Computed values

Task: estimate the DFT-r2SCAN result for BeSeO<sub>3</sub>·H<sub>2</sub>O (P2<sub>1</sub>2<sub>1</sub>2<sub>1</sub>) (at 300 K).
Answer: frequency below which phonons contribute 50% of κ<sub>L</sub> 47 cm-1 and frequency below which phonons contribute 90% of κ<sub>L</sub> 243 cm-1

Task: estimate the DFT-r2SCAN result for ZnCN<sub>2</sub> (I-42d).
Answer: static dielectric constant ε<sub>0</sub> 6.7

Q: What does r2SCAN+rVV10 give for PdTe<sub>2</sub>O<sub>5</sub> (C2/c) (at 300 K)?
A: The phonon thermal conductivity is 2.7 W m⁻¹ K⁻¹, the lattice thermal conductivity κ<sub>pure</sub> of isotopically pure material is 2.7 W m⁻¹ K⁻¹, the κ<sub>lat</sub> (grain size 100 nm) is 2.2 W m⁻¹ K⁻¹, the thermal diffusivity due to phonons is 1.2 mm²/s, the C<sub>V</sub> is 2.25 MJ/(m³ K) and the heat-capacity-weighted phonon–phonon linewidth in per cent of frequency is 2.5.

Task: estimate the DFT-HSE06 result for EuMg<sub>2</sub>Sb<sub>2</sub> (P-3m1).
Answer: optical permittivity ε<sub>opt</sub> 9.56, refractive index n 3.09, optical anisotropy Δn 0.012, R (below E<sub>g</sub>) 0.261 and optical polarizability 25.7 Å³ per formula unit